First-principles data

| Formula | Space group | System | Method | Remark | Result | expt. |
|---|---|---|---|---|---|---|
| orthorhombic Cu2 Mn1 S2 Se2 Ti1 | Fmm2, no. 42 | - | r2SCAN | not the ground state; without LO-TO splitting | highest zone-center phonon frequency 397 cm⁻¹ | - |
| In4AlAs3Sb2 | Cm | - | PBEsol | - | formation energy -0.16 eV per atom | - |
| triclinic W1 Zr4 | P-1, no. 2 | - | vdW-DF3-opt1 | - | density of states within about 0.4 eV of the Fermi level 1.272 states/eV per atom | - |
| Zr5NbC2N4 | P-6m2 | - | PET-OMAD-S (machine-learned potential) | - | elastic constant C44 123.0 GPa; Poisson's ratio (Hill average) 0.241; longitudinal speed of sound in a polycrystal 7.500 km/s; transverse speed of sound in a polycrystal 4.381 km/s; elastic Debye temperature 635.1 K | - |
| trigonal B1 Ga1 In1 P3 | P3m1, no. 156 | -3% uniaxial deformation along [0001], cell otherwise fixed | GW (G0W0 from PBEsol) | - | computed band gap 0.65 eV | - |
| zinc-blende boron nitride | - | - | DD-RSH-CAM | - | computed band gap 6.68 eV | band gap 6.4 eV (zincblende, 300 K) |
| HfPtSi | Imm2 | - | WC | - | density of states within about 0.2 eV of the Fermi level 0.521 states/eV per atom | - |
| rhombohedral thallium arsenic selenide | R3m, no. 160 | at p = 1.5 GPa | HSE03 | without LO-TO splitting | highest zone-center phonon frequency 249 cm⁻¹ | - |
| trigonal Ba1 O8 S1 Se1 Sr1 | P3m1, no. 156 | -1% isotropic strain within the (10-10) plane | PBEsol | - | lowest optical phonon at the zone centre (negative if imaginary) -56.00 cm⁻¹; mean electronic relative permittivity 2.610; long-wavelength refractive index (mean over directions) 1.616 | - |
| NaMnCl3 | R-3 | -1.5% biaxial strain in the (11-20) plane | optB86b-vdW | - | net magnetic moment 1.00 μB per atom | - |
| SrTiF6 | R-3m | -2.25% biaxial strain in the (0001) plane | PBEsol | - | volume 12.5 Å³ per atom | - |
| EuAgSeF | P4/nmm | - | PBEsol+U | - | net magnetic moment 1.75 μB per atom | - |
| rhombohedral K1 La1 S1 Te1 | R3m, no. 160 | - | PBEsol | - | bulk modulus 33 GPa | - |
| trigonal Hg1 Pb2 Se2 Te1 | P-3m1, no. 164 | - | LDA | - | formation energy -0.31 eV per atom | - |
| trigonal Be2 Pb1 S3 | P-3m1, no. 164 | - | LDA | - | density of states within about 0.2 eV of the Fermi level 0.103 states/eV per atom | - |
| monoclinic Mg2 Pb1 Ti1 | C2/m, no. 12 | - | HISS | - | computed band gap 0.00 eV | - |